Computed values

At the DFT-r2SCAN level, Si on the Ga site neighboring Ca on the Ga site in gallium nitride (GaN) (q = 0) (remark: such values missed their lab check) shows an initial-state N 1s binding-energy shift from the perfect crystal (one atom 3.7 Å from the defect's centre) of -1.13 eV.